DFT results

[HSE06] Pb2Ge2STe3 in No. 160, +3.6% (0001) biaxial strain: length of lattice vector a = 4.435 Å, lattice parameter c = 42.57 Å, D_calc = 6.696 g/cm3, nearest-neighbor distance averaged over all atoms = 2.953 Å, shortest center-to-vertex distance in the S coordination polyhedron = 2.869 Å, maximum first-shell S–neighbour separation r_max = 3.086 Å
[r2SCAN+rVV10] Ca2Ge4AsP3 in No. 6, [010]–[001] shear strain: +4.5%: DOS near EF (about ±0.2 eV) = 0.063 states/eV per atom, ΔE vs. the undeformed cell = 9.062 meV per atom, tangential stress = 3.086 GPa
[LDA (VWN)] RbAg3Se2 in P-3m1: CBM effective mass = 0.34 m₀
[rVV10] HfZrGeS6 in No. 156: modulus of rigidity (Hill average) = 23.42 GPa, VRH Young's modulus = 58.63 GPa, second-order elastic constant C11 = 128.5 GPa, second-order elastic constant C12 = 35.00 GPa, second-order elastic constant C13 = 11.89 GPa